Calculations on tetragonal ordered MgSn0.5Si0.5N2 [I-4] (+2% (001) biaxial strain) with GGA-PBEsol yield a lattice parameter a of 4.805 Å, a lattice parameter c of 8.540 Å, a crystal density of 4.235 g/cm^3, an average distance from each atom to its closest neighbor of 1.892 Å, a minimum first-shell distance around N of 1.769 Å and a first-shell N bond distance (max.) of 1.769 Å.

Calculations on rhombohedral Zn2PI [R3m] (under 1 GPa) with GGA-PBEsol (remark: without LO-TO splitting) yield an ω_max(Γ) of 356 cm-1.